DFT results

Formula	Space group	System	Functional	Remark	Result
Zr3HfCN3	P4/mmm	-	HSE06	-	V/N 12.0 A^3/atom
Cs2SrSnGeTe4	Cm	-	AM05	-	CBM effective mass 0.31 m_e
La2NiCu	P4/mmm	-	PBEsol	-	density of states N(E) averaged over approximately E_F ± 0.2 eV 1.110 states/eV per atom; Fermi velocity averaged over the Fermi surface 3.573 10⁵ m/s; energy relative to the P21/m phase 73.53 meV per atom
LaTlSeTe	R3m	-	PET-OMat-S (machine-learned potential)	-	Hill shear modulus 15.87 GPa; Young's modulus E in the Hill approximation 40.17 GPa; elastic modulus C11 53.82 GPa; elastic modulus C12 17.07 GPa; elastic modulus C13 19.56 GPa; elastic modulus C33 39.10 GPa
LuFeSi	Pnma	-	HSE06	-	density of states N(E) averaged over approximately E_F ± 0.4 eV 0.630 states/eV per atom
FePd6Cu	P4/mmm	-	PBEsol	-	calculated density 11.33 g/cc; mean nearest-neighbor separation 2.689 angstrom; a 3.823 angstrom; cell length c 7.598 angstrom; avg. NN distance at the Pd site (12 neighbors) 2.698 angstrom
Na2PtS2	Immm	[010] axis strained uniaxially by +1.6%	HSE06	-	a 3.508 angstrom; cell length b 6.818 angstrom; cell length c 8.472 angstrom; calculated density 5.002 g/cc; mean nearest-neighbor separation 2.606 angstrom; shortest Pt–neighbor distance in the first coordination shell 2.349 angstrom
HfZrN2	P-6m2	initial space group P-6m2	vdW-DF2	doubtful	Fermi velocity averaged over the Fermi surface 4.579 10⁵ m/s
TiVCr2N4	Pmm2	pressurized to 4.5 GPa	WC	doubtful	total magnetic moment per atom 0.43 μ_B/atom
Ti5S4Se6	Cm	ordered Cm structure with 50% unlike-atom pairs	vdW-DF-C09	doubtful: it includes the strain energy of another functional's geometry	E_rel (reference: C2/m ordering, 53% unlike pairs) 1.670 meV per atom
BaMg2Si2O7	C2/c	+2% uniaxial strain along [100]	GW (G₀W₀@r²SCAN)	-	calculated lowest direct bandgap 7.295 eV
Ga2AlP2As	I4/mmm	-	PET-OMAD-S (machine-learned potential)	without LO-TO splitting	highest Γ-point phonon frequency 265 1/cm